Computed values

When the [0-11]-oriented step edge, as found on vicinal surfaces inclined toward (100), on the (211) face of cubic Mo (Im-3m) (no reconstruction, monolayer-high) is calculated with r2SCAN+rVV10 on rescaled PBEsol geometries (remark: not checked against measurements; fitted to a few narrow terraces), the A in the step energy per length β(w) = β0 + A/w² (w = terrace width) is -358 meV Å.
We ran ωB97M(2)//PBE0-D3(BJ) on the gas-phase reaction SiCl3(OiPr) → SiCl3(OH) + propene (remark: not checked against measurements) and found that its reaction enthalpy at 298 K is 71.8 kJ mol⁻¹.
We ran harmonic transition-state theory on RPBE//rev-vdW-DF2 on the surface reaction RuCl4* + AlH3* ⟶ AlH3Cl* + RuCl3* on the Al-terminated RuAl(100) slab and found that its log10 of the forward rate constant in site⁻¹ s⁻¹ at 200 °C and unit coverages is 4.8, its log10 of the forward rate constant in site⁻¹ s⁻¹ at 300 °C and unit coverages is 6.2 and its log10 of the forward rate constant in site⁻¹ s⁻¹ at 400 °C and unit coverages is 7.3.
We ran r2SCAN+rVV10 on a single adatom of Co on Cu(100) with one quarter of its top-layer sites taken by Al (remark: this method missed its lab check on metal adatoms; the added element's arrangement is assumed) and found that its adatom binding energy relative to the free atom (negative = bound) is -3.492 eV.
We ran r2SCAN+rVV10 on cluster of 4 Rh atoms on W(110) (putative global minimum, unreacted with the surface) (remark: this method missed its lab check) and found that its Eb = [n E_adatom/slab − E_cluster/slab − (n − 1) E_slab]/n is 0.15 eV, its energy to remove one atom from the cluster as an isolated adatom is 0.31 eV, its ΔE per atom relative to bulk metal is -0.68 eV, its average binding energy per atom of the supported cluster, free-atom reference (positive = bound) is 6.47 eV and its splitting energy into 2-atom + 2-atom adsorbed clusters is 0.51 eV.
When a freestanding (101)-oriented ZrO2 thin film 8 cation layers thick, cut from the ferroelectric orthorhombic Pca2_1 phase (polar c axis, 37 Å² surface cell with 2 H2O adsorbed per face and 1 H⁺ moved from the P+ face to the P− face) is calculated with r2SCAN+rVV10 (remark: not checked against measurements; sensitive to the arrangement of H), the E_vac(P+ face) − E_vac(P− face) is 1.01 eV and the IE shift vs. bare film (from bulk Ev, avg. of both faces) is -0.61 eV.
When Er on Si's site in α-quartz SiO2 (P3221) is calculated with DFT (r2SCAN) (remark: this charge state isn't settled), the distance between Er and its nearest neighbor O in the +2 charge state is 2.10 angstrom, the off-centre displacement of the Er atom at charge +2 is 1.69 angstrom, the distance between Er and its nearest neighbor O in the 0 charge state is 2.01 angstrom, the off-centre displacement of the Er atom at charge 0 is 0.24 angstrom, the distance between Er and its nearest neighbor O in the -1 charge state is 2.06 angstrom and the off-centre displacement of the Er atom at charge -1 is 0.24 angstrom.
When gaseous Ru(O2CH) (name: (formato)ruthenium) is calculated with ωB97M-V//ωB97X-D3(BJ), the ground-state spin multiplicity (2S + 1) is 4.
We ran DFT (r2SCAN) on N_O in amorphous In-Zn oxide (In:Zn = 1:5) (charge -1, as a nitride ion, with N bonded to Zn at 1.91 Å, Zn at 1.91 Å, Zn at 1.95 Å, In at 2.14 Å) (remark: a learned potential made the glass; in a larger cell the conduction band may take its electrons) and found that its harmonic frequency of the defect's highest localized mode with the host clamped is 622 1/cm and its AIM charge q(N) of that atom is -1.50 e.
When the reaction N-H* + MoO2Cl2 → N-MoO2Cl* + HCl at a full inhibitor layer of CF3C2H4SH (bound by CF3C2H4SH + NH2* → C3H4SF3* + NH3; 3.4 per nm²) on a-Si3N4 with 4.3 NH2/nm² and 4.3 NH/nm² (1.16 nm² periodic slab model) is calculated with r2SCAN+rVV10 (remark: an unconfirmed saddle; one patch of a glass that a learned potential made; the slab has a lower form), the reacting Mo···N separation at the transition state is 2.01 angstrom, the reacting N···H separation at the transition state is 1.38 angstrom, the reacting Mo···Cl separation at the transition state is 3.13 angstrom and the reacting H···Cl separation at the transition state is 1.51 angstrom.
We ran r2SCAN+rVV10 on oxygen-deficient antipolar Pbca Hf0.5Zr0.5O2 with cation fractions of 6.25% Gd and 3.12% Si compensated by vacancies at 1.56% of the oxygen positions (fully relaxed Zr15Hf14Gd2SiO63 supercell, one special quasi-random structure) and found that its mean Gd charge state from Bader partitioning, positive for electron loss is 2.21 e, its mean Hf charge state from Bader partitioning, positive for electron loss is 2.73 e, its mean Zr charge state from Bader partitioning, positive for electron loss is 2.68 e, its mean Si charge state from Bader partitioning, positive for electron loss is 3.30 e and its mean O charge state from Bader partitioning, positive for electron loss is -1.37 e.
We ran DFT (PBEsol) on the band of the wag of SiH2 bonded to two Ge (2 modes per cell) at the reacting site before the step H* + H* → H2(g) (with both atoms from the first of two neighbouring top atoms that aren't dimerised (SiH-H and SiH-H); each site atom also has an outer H) on H-covered Ge(001)-2×1, with its top layer of Si (slab model with a cell area of 2.6 nm²) (remark: not checked against measurements) and found that its infrared intensity per cell for polarization perpendicular to the surface is 0.0 km/mol.
We ran DFT (r2SCAN) on an In atom (bonded to 5 O and 1 H; to 6 O without the defect; 2.12 Å from the defect) at an O vacancy holding one H (charge +1; as H on metal; the missing O was bonded to 2 In and 2 Zn; nearest metals Zn at 2.0 Å, In at 2.2 Å, In at 2.2 Å, Zn at 2.5 Å and Zn at 3.5 Å) in amorphous In-Ga-Zn oxide (In:Ga:Zn = 2:1:1) (remark: not checked against measurements; a learned potential made the glass; without the cell's charged background, about 0.2 eV higher per unit of positive charge; with the core hole its sign may differ) and found that its initial-state In 1s core-level binding energy shift relative to the In average in the defect-free film is 0.56 eV and its initial-state contribution to the In 1s binding energy shift, referenced to the same atom with no defect present is 0.49 eV.
We ran LAK on r2SCAN geometries on an O atom (bonded to 2 Ga and 1 Zn; 3.78 Å from the defect) at an O vacancy holding two H (charge +2; as one H on metal and a hydroxyl; the missing O was bonded to 1 Ga and 3 Zn; nearest metals Ga at 1.7 Å, Zn at 2.0 Å, Zn at 2.1 Å, Zn at 2.4 Å and Ga at 3.3 Å) in amorphous In-Ga-Zn oxide (In:Ga:Zn = 1:3:6) (remark: such values missed their lab check; a learned potential made the glass; includes a lasting rearrangement of the glass; the sign means little, as η is near 1) and found that its ¹⁷O quadrupole coupling C_Q (eQV_zz/h) is -4.39 MHz.
When the reaction CH3C(O)OOH + SiH4 → CH3COOH + SiH3(OH) in aqueous solution (1 molar in pure water, molecules treated as undissociated, explicit solvent omitted) is calculated with LC-ωPBE-D3(BJ)/SMD//B3LYP-D4 (remark: checked against only a few measurements), the reaction free energy at 25 °C is -417.4 kJ mol⁻¹.
We ran r2SCAN+rVV10 on a 4-atom copper cluster supported on clean CoSi2(111) with Si-Co-Si trilayer termination (lowest-energy 3D or upright configuration) and found that its min. d(Cu–Cu), intracluster is 2.30 angstrom, its shortest distance to a surface Si atom is 2.36 angstrom, its Bader charge transfer from the cluster to the support (positive when the cluster loses electrons) is 0.03 e, its Hirshfeld net spin population N↑ − N↓ of the cluster is 0.0 Bohr magnetons and its E_adh (vs. isolated cluster at its as-adsorbed geometry, positive if bound) is 9.04 eV.
When an unsupported 8-cation-layer HfO2 (100) slab cleaved from the tetragonal P42/nmc phase (indexed in a 3.6 × 3.6 × 5.2 Å basis, double-sided H2O adsorption, 3 per side per 37 Å² cell) is calculated with one-shot HSE06 on r2SCAN+rVV10 orbitals and geometries (remark: not checked against measurements; it may have no barrier to the lower form; some molecules are loosely bound and turn easily; sensitive to the arrangement of H; only metastable; the k-mesh can miss a band edge), the electron affinity measured from the bulk EC to the mean of the two surface vacuum levels is 0.93 eV.
When SnCl4⁻ formation from gaseous SnCl4(OH2) by electron-induced dipolar dissociation with loss of H2O⁺ is calculated with PBE0-D3(BJ)//ωB97X-D3(BJ) (remark: not checked against measurements), the thermochemical threshold at 0 K is 10.16 eV.
When interstitial H in amorphous In-Ga-Zn oxide (In:Ga:Zn = 2:3:1) is calculated with HSE06 (relaxed in HSE06) (remark: a learned potential made the glass; not checked against measurements; the RPA puts such levels lower in energy), the σ[ε(+1/-1)] across samples (lowest-energy site for each q, only the hydride for q = -1) is 0.09 eV.
We ran ωB97M-V//ωB97X-D3(BJ) on the gas-phase dissociative ionization e⁻ + RhMeCl → RhMe + Cl⁺ + 2 e⁻ (remark: not checked against measurements; a ground state's spin is unsure) and found that its thermochemical threshold at 0 K is 16.33 eV.
When an O vacancy near the interface of HfO2/SiO2 on Si(110) (1.0 Å into the amorphous SiO2 from interface 2, the first interface of SiO2 with HfO2, at a site bonded to 2 Hf + 1 Si) is calculated with TASK (remark: one site in one model; a metastable level in HSE06; includes a wider rearrangement of the stack; the same calculation in HSE06 missed its lab check), the ε(+2/+1) − E_VBM, Si is 0.27 eV.
We ran optB88-vdW//r2SCAN+rVV10 on the reaction [C4H12NSi]* + Mo(cht)(CO)3 → [C4H12NSi]Mo(cht)(CO)2* + CO (Mo(cht)(CO)3 = tricarbonyl(cycloheptatriene)molybdenum) at a full inhibitor layer of bis(dimethylamino)dimethylsilane (bound by SiMe2(NMe2)2 + H* → SiC4H12N* + C2H7N; 1.8 per nm²) on amorphous Al2O3 with 7.2 OH/nm² (1.11 nm² periodic slab model) (remark: not checked against measurements; a spectator ligand has slipped on or left its metal; an unconfirmed saddle; one patch of a glass that a learned potential made; the slab has a lower form) and found that its ΔETS (vs. separated reactants) is 0.95 eV and its activation barrier relative to the adsorbed state is 1.81 eV.
When the reaction Al(hfac)2* + F* → Al vacancy + AlF(hfac)2(g) at a top Al atom (originally bonded to 5 F) on surface site with coordination number 5 on α-AlF3(01-12) (in-plane supercell area: 1.92 nm2) is calculated with HSE06-D3(BJ)//r2SCAN+rVV10 (remark: not checked against measurements; a state may be metastable), the desorption energy (E_des) of the etch product is 3.81 eV.
When [Cd(C2H8N2)(H2O)4]2+ (solvent: water) (octahedral, singlet, ligand bound by 2 amine N; ligand, in any protonation state: ethylenediamine) is calculated with B3LYP-D4/C-PCM with no outer waters, the Cd–N(amine) distance is 2.332 angstrom, the shortest Cd–OH2 bond length is 2.366 angstrom and the longest Cd–OH2 bond length is 2.409 angstrom.